| formula | system | method | remark | result |
|---|---|---|---|---|
| bare TiN(100) surface | reaction C7H5O2* → C7H5O* + O* at a full inhibitor layer of benzoic acid (bound by PhCOOH → C7H5O2* + ½ H2; 5.6 per nm²), slab cell with a surface area of 1.78 nm² | r2SCAN+rVV10 | - | d<sub>TS</sub>(C–O) of the bond cleaved in the reaction 1.95 Å; lower bound on the imaginary frequency along the reaction coordinate at the transition state 259 1/cm; E<sub>a</sub>(with ZPE) − E<sub>a</sub>(without ZPE) -0.08 eV |
| clean amorphous HfO<sub>2</sub> | reaction Ru(dmbd)(CO)3 → RuC9H10O3* (in which its C bonds to the surface's O; Ru(dmbd)(CO)3 = tricarbonyl(2,3-dimethylbutadiene)ruthenium), slab cell with a surface area of 1.19 nm² | r2SCAN+rVV10 | one patch of a glass that a learned potential made | C–O separation at the saddle point for the bond that forms 2.02 Å; lower bound on the imaginary frequency along the reaction coordinate at the transition state 238 1/cm; ZPE correction to the transition-state energy, relative to the separated reactants 0.00 eV |